Simulation summary

[DFT-HSE06] baddeleyite (zirconium(IV) oxide), Cl atom occupying an O lattice site complexed with a Sr atom occupying a Zr lattice site, charge -2, spin 1/2, on the O site with 3 Zr at a mean 2.09 Å, about C1 symmetry, nucleus: Zr with 6 O at 2.03 to 2.30 Å and 1 Cl at 2.49 Å, with the most spin: net spin on the atom (in its Voronoi cell) = 0.399 electrons, net s spin on the atom (in its PAW sphere) = 0.030 electrons, net d spin on the atom (in its PAW sphere) = 0.291 electrons, net f spin on the atom (in its PAW sphere) = 0.001 electrons
[DD-PBE0 on HSE06 geometries] monoclinic hafnium(IV) oxide (P2₁/c), Lu atom occupying a Hf lattice site complexed with a Si atom occupying a Hf lattice site, charge 0, spin 1/2, about C1 symmetry, nucleus: Hf with 7 O at 2.02 to 2.32 Å, 2.11 Å from the atom with the most spin (remark: a lower, rearranged state exists): net spin on the atom (in its Voronoi cell) = -0.001 electrons
[r2SCAN on HSE06 geometries] cassiterite (tin(IV) oxide), Pd atom occupying a Sn lattice site, charge -1, spin 1/2, about C2h symmetry, nucleus: Sn with 6 O at 2.00 to 2.08 Å, 3.19 Å from the atom with the most spin, mean of 2 alike: net spin on the atom (in its Voronoi cell) = 0.002 electrons
[DD-PBE0 on HSE06 geometries] α-aluminum(III) oxide (R3̄c), Hf atom occupying an Al lattice site complexed with an Al-site vacancy, charge -3, spin 1/2, about C1 symmetry, nucleus: Al with 6 O at 1.81 to 2.03 Å, 3.57 Å from the atom with the most spin: net spin on the atom (in its Voronoi cell) = 0.004 electrons
[r2SCAN on HSE06 geometries] elemental silicon (Si), substitutional Ge complexed with substitutional S, charge +1, spin 1/2, about C3v symmetry, nucleus: Si with 1 S at 2.34 Å and 3 Si at 2.34 to 2.37 Å, 4.19 Å from the atom with the most spin, mean of 3 alike: net spin on the atom (in its Voronoi cell) = 0.044 electrons
[r2SCAN on HSE06 geometries] 4H-carborundum (P6₃mc), Re atom occupying a Si lattice site, 4H polytype, charge +2, spin 1/2, on the quasi-cubic site of Si, about C1 symmetry, nucleus: Si with 4 C at 1.86 to 1.92 Å, 3.11 Å from the atom with the most spin, mean of 3 alike: net spin on the atom (in its Voronoi cell) = 0.024 electrons
[DFT-HSE06] hexagonal lanthanum sesquioxide (P3̄m1), Ge atom occupying a La lattice site, charge 0, spin 1/2, about C3v symmetry, nucleus: La with 7 O at 2.34 to 2.78 Å, 6.65 Å from the atom with the most spin (remark: this charge is never the stable one): net spin on the atom (in its Voronoi cell) = 0.000 electrons
[r2SCAN on HSE06 geometries] hafnium zirconate (HfZrO₄) (Pc), Ga atom occupying a Hf lattice site complexed with a La atom occupying a Hf lattice site, polar orthorhombic phase, Hf and Zr in alternate (001) planes, charge -1, spin 1/2, about C1 symmetry, nucleus: La with 8 O at 2.31 to 2.93 Å, part of the defect, 4.48 Å from the atom with the most spin (remark: this charge is never the stable one): net spin on the atom (in its Voronoi cell) = 0.019 electrons
[PBEsol on HSE06 geometries] indium monophosphide (InP), Mg atom occupying an In lattice site complexed with a P antisite on the In site, charge 0, spin 1/2, about C1 symmetry, nucleus: P with 1 P at 2.27 Å and 3 In at 2.61 to 2.68 Å, 4.0 Å from the atom with the most spin: net spin on the atom (in its Voronoi cell) = 0.068 electrons
[DFT-HSE06] wurtzite GaN (P63mc), Fe on Ga's site next to interstitial Be, charge +2, spin 5/2, about Cs symmetry, nucleus: Fe with 4 N at 1.95 to 2.10 Å, part of the defect and with the most spin: net spin on the atom (in its Voronoi cell) = 4.144 electrons, net s spin on the atom (in its PAW sphere) = 0.019 electrons, net p spin on the atom (in its PAW sphere) = 0.084 electrons, net d spin on the atom (in its PAW sphere) = 3.946 electrons
[PBEsol on HSE06 geometries] aluminium nitride (AlN), Si atom occupying an Al lattice site complexed with an Al-site vacancy, charge +1, spin 3/2, about C1 symmetry, nucleus: Si with 4 N at 1.70 to 1.79 Å, part of the defect, 5.02 Å from the atom with the most spin (remark: the ground state is unsure): net spin on the atom (in its Voronoi cell) = 0.003 electrons
[DD-PBE0 on HSE06 geometries] gallium monoarsenide (GaAs), As antisite on the Ga site complexed with a Ga antisite on the As site, charge -1, spin 1/2, about C3v symmetry, nucleus: Ga with 4 As at 2.45 to 2.46 Å, 9.32 Å from the atom with the most spin (remark: this charge is never the stable one): net spin on the atom (in its Voronoi cell) = 0.002 electrons
[r2SCAN on HSE06 geometries] α-quartz silicon(IV) oxide, F atom occupying an O lattice site complexed with a Zr atom occupying a Si lattice site, charge 0, spin 1/2, about C1 symmetry, nucleus: Si with 4 O at 1.61 to 1.62 Å, 4.83 Å from the atom with the most spin (remark: this charge is never the stable one): net spin on the atom (in its Voronoi cell) = 0.010 electrons
[DFT-HSE06] cubic yttrium sesquioxide (Ia3̄), Ge atom occupying an Y lattice site complexed with an O interstitial, charge +2, spin 1/2, on the Y site with 6 O at a mean 2.28 Å, about C1 symmetry, nucleus: Y with 6 O at 2.20 to 2.46 Å, 2.35 Å from the atom with the most spin: net spin on the atom (in its Voronoi cell) = -0.005 electrons, net s spin on the atom (in its PAW sphere) = -0.001 electrons, net p spin on the atom (in its PAW sphere) = -0.004 electrons, net d spin on the atom (in its PAW sphere) = -0.005 electrons, net f spin on the atom (in its PAW sphere) = 0.001 electrons
[PBEsol on HSE06 geometries] gallium monophosphide (GaP), O atom occupying a P lattice site complexed with a Zn atom occupying a Ga lattice site, charge -1, spin 1/2, about Cs symmetry, nucleus: P with 4 Ga at 2.35 to 2.38 Å, 2.38 Å from the atom with the most spin, mean of 2 alike (remark: this charge is never the stable one): net spin on the atom (in its Voronoi cell) = 0.054 electrons
[DD-PBE0 on HSE06 geometries] β-Si3N4 (P63/m), Si on N's site next to Ti on Si's site, charge +2, spin 3/2, on the N site with 3 Si at a mean 1.74 Å, about Cs symmetry, nucleus: Ti with 5 N at 2.34 to 2.75 Å and 3 Si at 2.56 to 2.66 Å, part of the defect and with the most spin (remark: the ground state is unsure): net spin on the atom (in its Voronoi cell) = 2.158 electrons